CeB2C (R-3m) | DFT-PBE | net spin moment 0.00 μ_B/atom
HgPbBaF6 (P3m1) | DFT (r2SCAN) | net spin moment 0.00 μ_B/atom
Rb2NpO4 (I4/mmm) | DFT-PBE | net spin moment 0.00 μ_B/atom
KTaMoO6 (R3) | DFT (r2SCAN) | net spin moment 0.00 μ_B/atom
Rb2CsI3 (Immm) | HSEsol | net spin moment 0.00 μ_B/atom
Rh2NbSn (I4/mmm) | DFT-PBE | net spin moment 0.00 μ_B/atom
SnGa2Si2Te3 (R3m) | r²SCAN+rVV10 | net spin moment 0.00 μ_B/atom
Mn3N2 (R-3c) | DFT (r2SCAN) | net spin moment 0.00 μ_B/atom
CaSrSe2 (R-3m) | DFT (r2SCAN) | net spin moment 0.00 μ_B/atom
CoSrO2 (P3121) | r²SCAN+U | net spin moment 0.00 μ_B/atom
GaOs4W2Sb (P4/mmm) | DFT (r2SCAN) (remark: the magnetic order is undecided) | net spin moment 0.15 μ_B/atom
TaBiO4 (C2/c) | DFT (r2SCAN) | net spin moment 0.00 μ_B/atom
Li2BeGe (P63/mmc) | DFT (r2SCAN) | net spin moment 0.00 μ_B/atom
Ge3Te2Se (Cm) | r²SCAN+D4 | net spin moment 0.00 μ_B/atom
GaFeMn6Si2 (I4/m) | DFT (r2SCAN) | net spin moment 0.42 μ_B/atom
Ho3IO8 (R-3m) | DFT-PBE (remark: 4f moments left out) | net spin moment 0.00 μ_B/atom